First-principles data

AsCd<sub>2</sub>Ge<sub>2</sub>P<sub>3</sub> (C2, No. 5), start: HSE06; G0W0 from HSE06 (with r2SCAN's spin-orbit coupling added); lowest direct QP gap from one-shot GW on HSE06 with spin-orbit interaction included 1.49 eV; G0W0+SOC offset of the lowest direct gap above the band gap (HSE06 starting point) 0.00 eV
CaO<sub>6</sub>V<sub>2</sub> (I4mm, No. 107), start: HSE06; G0W0 from HSE06; lowest direct QP gap from one-shot GW on HSE06 with spin-orbit interaction included 1.57 eV; G0W0+SOC offset of the lowest direct gap above the band gap (HSE06 starting point) 0.00 eV